Relaxed structures from a DFT study of Co at the coincidence interface of Ir(111) with Ti(0001)

They can include metastable forms and reference structures, such as a clean host or a free molecule. Learned potentials proposed many of the starting structures, and made any amorphous part.

A periodic cell (CoIr96Ti52, net moment 1.3 μB), relaxed in r2SCAN with the first 29 atoms held:
149
Lattice="10.8748 0 0 -5.4374 9.4178 0 -5.4374 3.1393 22.3239" pbc="T T T"
Ti -0.002 6.284 19.04
Ti -1.006 3.312 19.089
Ti 2.098 4.224 19.104
Ti -5.723 4.814 19.077
Ti -2.835 5.494 19.104
Ti 3.073 6.9 19.089
Ti -4.778 7.693 19.085
Ti -2.073 8.639 19.089
Ti 0.731 9.132 19.104
Ti -7.268 9.715 19.085
Ti -4.272 10.86 19.085
Ti -1.306 11.481 19.077
Ti -9.289 11.973 19.077
Ir 2.733 3.051 21.202
Ir 5.435 3.144 21.175
Ir -2.685 3.217 21.197
Ir 0.084 3.154 21.236
Ir -4.169 5.532 21.202
Ir -1.327 5.504 21.198
Ir 1.336 5.526 21.198
Ir 3.996 5.493 21.197
Ir -2.755 7.774 21.236
Ir -0.015 7.821 21.198
Ir 2.666 7.923 21.236
Ir -1.316 10.141 21.197
Ir 1.43 10.268 21.202
Ir -5.53 7.881 21.323
Ir -4.059 10.115 21.323
Ir -6.73 10.272 21.323
Ir -0.001 1.578 1.171
Ir 2.718 1.593 1.17
Ir 5.476 1.585 1.169
Ir 8.176 1.569 1.174
Ir -1.385 3.932 1.198
Ir 1.334 3.928 1.194
Ir 4.084 3.923 1.169
Ir 6.803 3.958 1.17
Ir -2.694 6.337 1.195
Ir 0.016 6.296 1.23
Ir 2.765 6.268 1.196
Ir 5.471 6.31 1.166
Ir 1.41 8.623 1.196
Ir 4.115 8.642 1.173
Ir -4.057 8.671 1.167
Ir -1.327 8.688 1.196
Ir 1.388 0.815 3.38
Ir 4.112 0.823 3.389
Ir 6.829 0.806 3.395
Ir 9.543 0.804 3.39
Ir 0.011 3.158 3.39
Ir 2.745 3.166 3.391
Ir 5.469 3.165 3.391
Ir 8.171 3.156 3.398
Ir -1.339 5.521 3.405
Ir 1.394 5.514 3.396
Ir 4.124 5.513 3.385
Ir 6.831 5.524 3.397
Ir -2.684 7.891 3.392
Ir 0.037 7.879 3.404
Ir 2.766 7.861 3.396
Ir 5.479 7.872 3.378
Ir -1.318 2.392 5.606
Ir 1.402 2.378 5.595
Ir 4.12 2.375 5.602
Ir 6.837 2.39 5.616
Ir -2.688 4.749 5.614
Ir 0.032 4.744 5.59
Ir 2.765 4.729 5.595
Ir 5.478 4.739 5.602
Ir -4.035 7.096 5.611
Ir -1.32 7.098 5.607
Ir 1.417 7.097 5.601
Ir 4.138 7.095 5.599
Ir -5.385 9.45 5.593
Ir -2.673 9.443 5.597
Ir 0.054 9.453 5.609
Ir 2.78 9.456 5.599
Ir 0.035 1.613 7.817
Ir 2.769 1.591 7.818
Ir 5.494 1.607 7.819
Ir 8.212 1.616 7.827
Ir 1.411 3.941 7.774
Ir 4.125 3.933 7.817
Ir -1.337 3.976 7.804
Ir 6.827 3.963 7.838
Ir 0.072 6.332 7.781
Ir 2.794 6.295 7.791
Ir 5.49 6.289 7.835
Ir -4.016 8.673 7.821
Ir -1.278 8.684 7.814
Ir 1.464 8.688 7.796
Ir 4.156 8.668 7.834
Ir -2.668 6.325 7.854
Co 2.695 3.125 9.874
Ir 1.427 5.518 9.945
Ir 0.05 3.232 9.985
Ir 0.156 7.904 10.01
Ir 5.441 3.144 10.11
Ir -2.701 3.253 10.104
Ir 4.062 5.456 10.109
Ir -1.285 5.619 10.083
Ir -5.327 7.907 10.095
Ir -2.647 7.947 10.088
Ir 2.863 7.853 10.081
Ir -4.027 10.263 10.14
Ir 1.452 10.286 10.109
Ir -4.052 5.57 10.203
Ir -1.299 10.232 10.151
Ir -6.704 10.29 10.179
Ti 3.559 3.555 12.05
Ti 0.509 2.283 12.238
Ir 0.405 4.765 12.25
Ti 2.216 6.233 12.25
Ti -0.717 7.716 12.179
Ti 2.169 8.85 12.174
Ti -2.404 1.949 12.251
Ti 6.342 4.11 12.287
Ti -1.973 4.702 12.277
Ti 4.813 6.432 12.271
Ti -3.466 7.11 12.299
Ti -5.743 9.135 12.298
Ti -2.69 9.94 12.287
Ti 0.087 10.778 12.272
Ti 1.899 4.024 14.373
Ti -0.116 6.163 14.433
Ti 7.014 2.546 14.527
Ti -0.977 3.256 14.506
Ti 4.721 4.728 14.48
Ti 0.684 9.055 14.477
Ti -1.455 11.376 14.489
Ti -3.194 5.489 14.571
Ti 2.993 7.101 14.639
Ti -5.03 7.661 14.62
Ti -2.129 8.37 14.552
Ti -7.235 9.898 14.565
Ti -4.313 10.483 14.594
Ti -1.292 5.003 16.743
Ti 1.632 5.76 16.706
Ti 0.792 2.956 16.771
Ti 3.653 3.651 16.82
Ti -4.247 4.285 16.825
Ti -6.231 6.485 16.845
Ti -3.31 7.198 16.833
Ti -0.47 7.907 16.782
Ti 2.379 8.691 16.802
Ti -2.605 10.119 16.829
Ti 0.301 10.789 16.817
Ti -7.56 11.54 16.846
Ti -5.53 9.378 16.869

A periodic cell (CoIr95Ti52, net moment 1.9 μB), relaxed in r2SCAN with the first 29 atoms held:
148
Lattice="10.8748 0 0 -5.4374 9.4178 0 -5.4374 3.1393 22.3239" pbc="T T T"
Ti -0.002 6.284 19.04
Ti -1.006 3.312 19.089
Ti 2.098 4.224 19.104
Ti -5.723 4.814 19.077
Ti -2.835 5.494 19.104
Ti 3.073 6.9 19.089
Ti -4.778 7.693 19.085
Ti -2.073 8.639 19.089
Ti 0.731 9.132 19.104
Ti -7.268 9.715 19.085
Ti -4.272 10.86 19.085
Ti -1.306 11.481 19.077
Ti -9.289 11.973 19.077
Ir 2.733 3.051 21.202
Ir 5.435 3.144 21.175
Ir -2.685 3.217 21.197
Ir 0.084 3.154 21.236
Ir -4.169 5.532 21.202
Ir -1.327 5.504 21.198
Ir 1.336 5.526 21.198
Ir 3.996 5.493 21.197
Ir -2.755 7.774 21.236
Ir -0.015 7.821 21.198
Ir 2.666 7.923 21.236
Ir -1.316 10.141 21.197
Ir 1.43 10.268 21.202
Ir -5.53 7.881 21.323
Ir -4.059 10.115 21.323
Ir -6.73 10.272 21.323
Ir -0.019 1.567 1.177
Ir 2.699 1.581 1.173
Ir 5.456 1.574 1.171
Ir 8.156 1.557 1.173
Ir -1.404 3.92 1.197
Ir 1.317 3.915 1.196
Ir 4.064 3.91 1.172
Ir 6.784 3.948 1.171
Ir -2.713 6.325 1.196
Ir -0.002 6.284 1.232
Ir 2.745 6.251 1.198
Ir 5.449 6.294 1.173
Ir 1.39 8.61 1.196
Ir 4.091 8.627 1.177
Ir -4.077 8.656 1.177
Ir -1.348 8.679 1.197
Ir 1.354 0.797 3.388
Ir 4.078 0.803 3.396
Ir 6.795 0.784 3.397
Ir 9.509 0.782 3.388
Ir -0.02 3.135 3.392
Ir 2.712 3.145 3.398
Ir 5.435 3.143 3.399
Ir 8.141 3.138 3.396
Ir -1.368 5.5 3.404
Ir 1.358 5.492 3.405
Ir 4.087 5.49 3.396
Ir 6.798 5.502 3.397
Ir 2.733 7.841 3.393
Ir -2.718 7.872 3.393
Ir 0.005 7.856 3.405
Ir 5.444 7.853 3.387
Ir 1.353 2.348 5.607
Ir -1.359 2.364 5.605
Ir 4.079 2.351 5.616
Ir 6.8 2.365 5.616
Ir -2.73 4.727 5.61
Ir -0.008 4.717 5.615
Ir 2.708 4.699 5.611
Ir 5.427 4.713 5.616
Ir -4.088 7.075 5.606
Ir -1.356 7.069 5.615
Ir 1.357 7.062 5.615
Ir 4.071 7.066 5.605
Ir -5.439 9.422 5.604
Ir -2.717 9.417 5.605
Ir 0.014 9.423 5.611
Ir 2.728 9.424 5.606
Co -0.002 6.281 7.725
Ir -0.022 1.577 7.826
Ir 2.737 1.563 7.829
Ir 5.456 1.58 7.834
Ir 8.154 1.595 7.829
Ir 1.349 3.89 7.799
Ir 4.071 3.907 7.834
Ir 6.779 3.941 7.833
Ir -1.388 3.959 7.795
Ir 2.703 6.242 7.795
Ir -2.749 6.309 7.799
Ir 5.417 6.27 7.83
Ir -1.321 8.644 7.795
Ir 1.395 8.648 7.799
Ir 4.084 8.616 7.826
Ir -4.066 8.653 7.826
Ir 1.269 5.465 9.946
Ir -1.345 5.588 9.943
Ir 0.07 7.792 9.943
Ir -0.076 3.147 10.079
Ir 2.682 3.072 10.135
Ir 5.437 3.143 10.144
Ir -2.734 3.236 10.124
Ir 4.003 5.438 10.124
Ir -4.123 5.563 10.135
Ir 2.748 7.784 10.077
Ir -5.431 7.881 10.12
Ir -2.679 7.913 10.077
Ir -6.777 10.183 10.12
Ir -4.111 10.198 10.12
Ir -1.272 10.172 10.123
Ir 1.437 10.21 10.134
Ti -2.104 2.058 12.221
Ti 0.988 2.969 12.242
Ti -1.213 4.841 12.196
Ti 1.858 5.95 12.198
Ti 4.713 6.567 12.223
Ti -3.364 7.087 12.242
Ti -0.639 8.053 12.196
Ti 2.387 8.792 12.243
Ti -2.6 10.222 12.221
Ti 3.854 3.723 12.251
Ti -4.139 4.224 12.253
Ti -5.431 9.421 12.279
Ti 0.294 10.895 12.251
Ti 0.003 6.28 14.416
Ti -3.759 2.604 14.502
Ti -0.855 3.327 14.517
Ti 2.087 4.157 14.491
Ti 5.068 4.862 14.502
Ti -2.879 5.54 14.492
Ti 2.988 7.016 14.519
Ti -2.129 8.501 14.517
Ti 0.798 9.147 14.492
Ti -7.115 9.864 14.55
Ti -1.301 11.379 14.502
Ti -4.978 7.746 14.551
Ti -4.212 10.656 14.55
Ti 0.846 2.971 16.794
Ti 3.759 3.684 16.825
Ti -4.131 4.325 16.825
Ti -1.219 5.053 16.764
Ti 1.672 5.843 16.764
Ti -6.237 6.556 16.825
Ti -3.293 7.207 16.794
Ti -0.457 7.952 16.762
Ti 2.445 8.674 16.794
Ti -2.556 10.162 16.824
Ti 0.369 10.839 16.825
Ti -7.52 11.55 16.825
Ti -5.439 9.423 16.867

A periodic cell (CoIr95Ti52, net moment 1.4 μB), relaxed in r2SCAN with the first 29 atoms held:
148
Lattice="10.8748 0 0 -5.4374 9.4178 0 -5.4374 3.1393 22.3239" pbc="T T T"
Ti -0.002 6.284 19.04
Ti -1.006 3.312 19.089
Ti 2.098 4.224 19.104
Ti -5.723 4.814 19.077
Ti -2.835 5.494 19.104
Ti 3.073 6.9 19.089
Ti -4.778 7.693 19.085
Ti -2.073 8.639 19.089
Ti 0.731 9.132 19.104
Ti -7.268 9.715 19.085
Ti -4.272 10.86 19.085
Ti -1.306 11.481 19.077
Ti -9.289 11.973 19.077
Ir 2.733 3.051 21.202
Ir 5.435 3.144 21.175
Ir -2.685 3.217 21.197
Ir 0.084 3.154 21.236
Ir -4.169 5.532 21.202
Ir -1.327 5.504 21.198
Ir 1.336 5.526 21.198
Ir 3.996 5.493 21.197
Ir -2.755 7.774 21.236
Ir -0.015 7.821 21.198
Ir 2.666 7.923 21.236
Ir -1.316 10.141 21.197
Ir 1.43 10.268 21.202
Ir -5.53 7.881 21.323
Ir -4.059 10.115 21.323
Ir -6.73 10.272 21.323
Ir -0.01 1.573 1.174
Ir 2.708 1.589 1.172
Ir 5.466 1.581 1.172
Ir 8.166 1.565 1.176
Ir -1.395 3.929 1.2
Ir 1.325 3.923 1.196
Ir 4.074 3.919 1.173
Ir 6.792 3.956 1.173
Ir -2.705 6.334 1.198
Ir 0.007 6.293 1.232
Ir 2.755 6.262 1.199
Ir 5.46 6.305 1.175
Ir 1.4 8.619 1.197
Ir 4.104 8.638 1.176
Ir -4.069 8.668 1.173
Ir -1.339 8.686 1.198
Ir 1.372 0.81 3.39
Ir 4.094 0.818 3.395
Ir 6.811 0.8 3.399
Ir 9.526 0.797 3.392
Ir -0.005 3.15 3.395
Ir 2.729 3.157 3.395
Ir 5.451 3.157 3.401
Ir 8.155 3.151 3.399
Ir -1.356 5.512 3.405
Ir 1.375 5.504 3.402
Ir 4.105 5.503 3.394
Ir 6.813 5.515 3.402
Ir -2.701 7.886 3.397
Ir 0.019 7.874 3.402
Ir 2.747 7.856 3.394
Ir 5.462 7.868 3.393
Ir -1.341 2.385 5.613
Ir 1.375 2.364 5.606
Ir 4.095 2.367 5.618
Ir 6.817 2.383 5.619
Ir -2.714 4.742 5.617
Ir 0.011 4.729 5.602
Ir 2.734 4.714 5.603
Ir 5.446 4.727 5.62
Ir -4.066 7.092 5.616
Ir -1.347 7.095 5.599
Ir 1.389 7.088 5.595
Ir 4.104 7.087 5.596
Ir -5.414 9.445 5.607
Ir -2.698 9.44 5.614
Ir 0.033 9.446 5.613
Ir 2.753 9.448 5.608
Ir 0.004 1.609 7.84
Ir 2.752 1.592 7.84
Ir 5.474 1.602 7.838
Ir 8.18 1.616 7.834
Ir 1.363 3.928 7.808
Ir 4.095 3.925 7.831
Ir -1.364 3.984 7.821
Ir 6.806 3.957 7.841
Ir -2.71 6.331 7.826
Ir 0.031 6.31 7.772
Ir 2.742 6.27 7.781
Ir 5.449 6.287 7.833
Ir 4.12 8.646 7.825
Ir -4.043 8.675 7.837
Ir -1.297 8.67 7.816
Ir 1.426 8.67 7.807
Co 1.362 5.501 9.787
Ir -1.298 5.622 10.046
Ir 0.158 7.836 10.029
Ir 2.804 7.801 10.044
Ir 2.665 3.134 10.13
Ir -0.026 3.22 10.118
Ir -2.704 3.264 10.135
Ir 4.002 5.456 10.097
Ir -4.092 5.577 10.136
Ir -5.399 7.893 10.131
Ir -2.66 7.938 10.102
Ir -6.744 10.213 10.131
Ir -4.087 10.225 10.13
Ir -1.266 10.193 10.133
Ir 1.461 10.242 10.128
Ir 5.445 3.16 10.155
Ti 1.66 5.83 11.981
Ti -2.193 1.982 12.221
Ti 3.808 3.696 12.245
Ti 4.601 6.541 12.22
Ti -3.432 7.048 12.244
Ti -0.708 7.911 12.239
Ti 2.235 8.704 12.211
Ti -2.626 10.14 12.234
Ti 0.24 10.85 12.249
Ti 0.914 2.811 12.283
Ti -4.194 4.2 12.255
Ti -1.296 4.737 12.257
Ti -5.489 9.354 12.286
Ti -0.01 6.207 14.422
Ti -3.81 2.571 14.494
Ti -0.913 3.242 14.54
Ti 2.028 4.135 14.46
Ti 5.027 4.815 14.514
Ti -2.93 5.511 14.509
Ti 2.866 6.931 14.454
Ti -2.193 8.438 14.536
Ti 0.728 9.136 14.503
Ti -7.178 9.784 14.535
Ti -1.361 11.345 14.506
Ti -5.045 7.688 14.555
Ti -4.255 10.578 14.571
Ti 0.837 2.958 16.79
Ti 3.723 3.657 16.824
Ti -4.152 4.301 16.827
Ti -1.247 5.03 16.768
Ti 1.657 5.812 16.752
Ti -6.287 6.543 16.813
Ti -3.333 7.182 16.803
Ti -0.489 7.92 16.763
Ti 2.423 8.628 16.781
Ti -2.57 10.136 16.83
Ti 0.345 10.828 16.826
Ti -7.558 11.508 16.824
Ti -5.465 9.406 16.87

A periodic cell (CoIr96Ti52, net moment 1.8 μB), relaxed in r2SCAN with the first 29 atoms held:
149
Lattice="10.8748 0 0 -5.4374 9.4178 0 -5.4374 3.1393 22.3239" pbc="T T T"
Ti -0.002 6.284 19.04
Ti -1.006 3.312 19.089
Ti 2.098 4.224 19.104
Ti -5.723 4.814 19.077
Ti -2.835 5.494 19.104
Ti 3.073 6.9 19.089
Ti -4.778 7.693 19.085
Ti -2.073 8.639 19.089
Ti 0.731 9.132 19.104
Ti -7.268 9.715 19.085
Ti -4.272 10.86 19.085
Ti -1.306 11.481 19.077
Ti -9.289 11.973 19.077
Ir 2.733 3.051 21.202
Ir 5.435 3.144 21.175
Ir -2.685 3.217 21.197
Ir 0.084 3.154 21.236
Ir -4.169 5.532 21.202
Ir -1.327 5.504 21.198
Ir 1.336 5.526 21.198
Ir 3.996 5.493 21.197
Ir -2.755 7.774 21.236
Ir -0.015 7.821 21.198
Ir 2.666 7.923 21.236
Ir -1.316 10.141 21.197
Ir 1.43 10.268 21.202
Ir -5.53 7.881 21.323
Ir -4.059 10.115 21.323
Ir -6.73 10.272 21.323
Ir -0.023 1.569 1.171
Ir 2.694 1.585 1.169
Ir 5.453 1.577 1.169
Ir 8.154 1.56 1.171
Ir -1.407 3.925 1.195
Ir 1.313 3.92 1.194
Ir 4.062 3.915 1.173
Ir 6.782 3.953 1.169
Ir -2.717 6.33 1.194
Ir -0.006 6.288 1.23
Ir 2.742 6.256 1.198
Ir 5.446 6.3 1.171
Ir 1.387 8.614 1.193
Ir 4.09 8.632 1.172
Ir -4.083 8.661 1.171
Ir -1.353 8.681 1.197
Ir 1.349 0.803 3.382
Ir 4.073 0.812 3.388
Ir 6.79 0.791 3.39
Ir 9.503 0.79 3.388
Ir -0.026 3.144 3.389
Ir 2.705 3.149 3.392
Ir 5.429 3.149 3.393
Ir 8.133 3.146 3.388
Ir -1.377 5.507 3.404
Ir 1.354 5.497 3.402
Ir 4.081 5.496 3.394
Ir 6.791 5.508 3.392
Ir 2.723 7.847 3.391
Ir -2.723 7.88 3.393
Ir -0.002 7.866 3.403
Ir 5.438 7.859 3.387
Ir -1.37 2.373 5.598
Ir 1.35 2.36 5.597
Ir 4.074 2.368 5.608
Ir 6.792 2.376 5.603
Ir -2.741 4.734 5.611
Ir -0.017 4.715 5.598
Ir 2.707 4.71 5.606
Ir 5.422 4.722 5.61
Ir -4.101 7.085 5.603
Ir -1.377 7.085 5.598
Ir 1.351 7.077 5.599
Ir 4.064 7.067 5.599
Ir -5.45 9.432 5.594
Ir -2.729 9.435 5.602
Ir 0.004 9.444 5.606
Ir 2.723 9.438 5.603
Ir -0.032 1.58 7.824
Ir 2.735 1.583 7.817
Ir 5.448 1.601 7.825
Ir 8.167 1.592 7.834
Ir 1.334 3.901 7.803
Ir 4.063 3.929 7.829
Ir 6.775 3.939 7.827
Ir -1.401 3.964 7.811
Ir -2.76 6.327 7.808
Ir -0.02 6.296 7.781
Ir 2.692 6.269 7.811
Ir 5.413 6.284 7.827
Ir 4.073 8.636 7.823
Ir -4.096 8.668 7.83
Ir -1.339 8.662 7.802
Ir 1.382 8.665 7.797
Ir 1.254 5.427 10.01
Ir -1.414 5.615 10.042
Ir 0.053 7.849 10.002
Ir 2.716 7.813 10.032
Co -6.751 10.132 9.983
Ir -0.103 3.119 10.078
Ir 2.679 3.09 10.14
Ir -2.722 3.211 10.12
Ir 5.434 3.157 10.15
Ir -4.137 5.511 10.108
Ir 3.996 5.458 10.106
Ir -5.436 7.855 10.099
Ir -2.725 7.961 10.08
Ir -1.288 10.192 10.112
Ir 1.424 10.242 10.092
Ir -4.123 10.257 10.063
Ti -2.068 1.843 12.095
Ti 1.612 8.69 12.143
Ti 1.027 2.949 12.227
Ti -1.126 4.704 12.22
Ti 2.001 5.921 12.179
Ti 5.037 6.248 12.221
Ti -3.184 6.815 12.168
Ti -0.871 7.98 12.23
Ti 3.878 3.711 12.287
Ti -3.993 4.078 12.299
Ti -4.747 9.285 12.263
Ti -2.436 10.392 12.288
Ti 0.257 10.979 12.281
Ir 3.918 8.425 12.376
Ti 0.037 6.296 14.416
Ti -3.658 2.503 14.491
Ti -0.861 3.272 14.511
Ti 2.083 4.175 14.498
Ti 5.119 4.768 14.546
Ti -2.846 5.551 14.517
Ti 3.029 6.999 14.487
Ti -7.072 9.825 14.509
Ti -4.97 7.657 14.553
Ti -2.261 8.49 14.553
Ti 0.627 9.197 14.587
Ti -4.148 10.734 14.62
Ti -1.258 11.437 14.596
Ti 0.848 2.988 16.807
Ti 3.733 3.692 16.842
Ti -4.103 4.286 16.816
Ti -1.193 5.037 16.759
Ti 1.669 5.861 16.762
Ti -6.244 6.545 16.82
Ti -3.317 7.184 16.81
Ti -0.502 7.914 16.768
Ti 2.459 8.656 16.751
Ti -5.421 9.382 16.833
Ti -2.514 10.14 16.838
Ti 0.395 10.867 16.849
Ti -7.487 11.523 16.822

A periodic cell (Ir96Ti52), relaxed in r2SCAN with the first 29 atoms held:
148
Lattice="10.8748 0 0 -5.4374 9.4178 0 -5.4374 3.1393 22.3239" pbc="T T T"
Ti -0.002 6.284 19.04
Ti -1.006 3.312 19.089
Ti 2.098 4.224 19.104
Ti -5.723 4.814 19.077
Ti -2.835 5.494 19.104
Ti 3.073 6.9 19.089
Ti -4.778 7.693 19.085
Ti -2.073 8.639 19.089
Ti 0.731 9.132 19.104
Ti -7.268 9.715 19.085
Ti -4.272 10.86 19.085
Ti -1.306 11.481 19.077
Ti -9.289 11.973 19.077
Ir 2.733 3.051 21.202
Ir 5.435 3.144 21.175
Ir -2.685 3.217 21.197
Ir 0.084 3.154 21.236
Ir -4.169 5.532 21.202
Ir -1.327 5.504 21.198
Ir 1.336 5.526 21.198
Ir 3.996 5.493 21.197
Ir -2.755 7.774 21.236
Ir -0.015 7.821 21.198
Ir 2.666 7.923 21.236
Ir -1.316 10.141 21.197
Ir 1.43 10.268 21.202
Ir -5.53 7.881 21.323
Ir -4.059 10.115 21.323
Ir -6.73 10.272 21.323
Ir -0.057 1.564 1.17
Ir 2.661 1.58 1.17
Ir 5.424 1.573 1.169
Ir 8.123 1.556 1.17
Ir -1.435 3.921 1.193
Ir 1.284 3.914 1.194
Ir 4.035 3.911 1.182
Ir 6.754 3.95 1.167
Ir -2.746 6.326 1.194
Ir -0.034 6.282 1.23
Ir 2.712 6.25 1.203
Ir 5.417 6.295 1.174
Ir 1.357 8.608 1.193
Ir 4.059 8.626 1.175
Ir -4.116 8.657 1.173
Ir -1.385 8.676 1.197
Ir 1.295 0.799 3.385
Ir 4.023 0.805 3.388
Ir 6.744 0.783 3.39
Ir 9.453 0.784 3.392
Ir -0.077 3.136 3.389
Ir 2.657 3.142 3.389
Ir 5.382 3.143 3.393
Ir 8.089 3.139 3.389
Ir -1.423 5.497 3.401
Ir 1.305 5.488 3.409
Ir 4.036 5.485 3.396
Ir 6.746 5.503 3.395
Ir 2.674 7.839 3.395
Ir -2.773 7.873 3.394
Ir -0.051 7.857 3.402
Ir 5.386 7.854 3.392
Ir -1.438 2.354 5.61
Ir 1.298 2.365 5.586
Ir 4.018 2.362 5.612
Ir 6.72 2.374 5.584
Ir -2.799 4.717 5.612
Ir -0.079 4.697 5.607
Ir 2.647 4.702 5.618
Ir 5.361 4.715 5.617
Ir 3.997 7.046 5.589
Ir -4.171 7.082 5.605
Ir -1.444 7.075 5.593
Ir 1.287 7.056 5.605
Ir -5.526 9.427 5.609
Ir -2.806 9.436 5.596
Ir -0.061 9.431 5.603
Ir 2.648 9.42 5.608
Ir -0.112 1.582 7.848
Ir 2.651 1.59 7.816
Ir 5.393 1.591 7.814
Ir -1.487 3.93 7.827
Ir 1.262 3.907 7.83
Ir 3.998 3.928 7.84
Ir 6.703 3.944 7.839
Ir -2.848 6.312 7.799
Ir -0.116 6.259 7.78
Ir 2.618 6.261 7.841
Ir 5.332 6.285 7.825
Ir 1.267 8.611 7.8
Ir -4.195 8.659 7.819
Ir -1.457 8.664 7.774
Ir 8.07 1.58 7.855
Ir 3.969 8.633 7.863
Ir -1.535 5.537 10.037
Ir -0.164 7.819 9.952
Ir -2.841 7.961 10.046
Ti -6.903 10.131 9.967
Ir -1.389 10.202 10.034
Ir -0.163 3.134 10.098
Ir 2.605 3.094 10.147
Ir 5.382 3.155 10.13
Ir 1.14 5.44 10.109
Ir 3.926 5.459 10.137
Ir 2.521 7.765 10.061
Ir -5.592 7.877 10.112
Ir 1.305 10.127 10.082
Ir -4.203 10.25 10.101
Ir -2.801 3.117 10.232
Ir -4.213 5.561 10.152
Ti 1.082 2.827 12.241
Ti 3.991 3.624 12.246
Ti -0.835 4.935 12.24
Ti 2.131 5.801 12.248
Ti 4.992 6.445 12.219
Ti -2.926 6.973 12.205
Ti 0.465 8.12 12.189
Ti -4.964 9.268 12.244
Ti -2.308 10.153 12.236
Ti 0.572 10.993 12.234
Ti -3.937 4.252 12.279
Ti -1.917 2.117 12.37
Ir 3.405 8.631 12.442
Ti -0.625 3.369 14.546
Ti 2.271 4.091 14.509
Ti 5.184 4.836 14.495
Ti -2.721 5.513 14.52
Ti 0.194 6.286 14.501
Ti 3.115 7.095 14.506
Ti -4.722 7.717 14.492
Ti -1.827 8.457 14.462
Ti 1.209 9.271 14.476
Ti -1.07 11.338 14.531
Ti -3.638 2.687 14.611
Ti -6.845 9.853 14.586
Ti -3.982 10.638 14.556
Ti -0.33 7.993 16.731
Ti 0.939 2.952 16.808
Ti 3.86 3.659 16.827
Ti -4.069 4.356 16.845
Ti -1.142 5.03 16.782
Ti 1.802 5.809 16.765
Ti -6.133 6.564 16.809
Ti -3.158 7.225 16.774
Ti 2.516 8.693 16.795
Ti -2.452 10.133 16.821
Ti 0.452 10.807 16.843
Ti -7.42 11.542 16.827
Ti -5.326 9.407 16.872
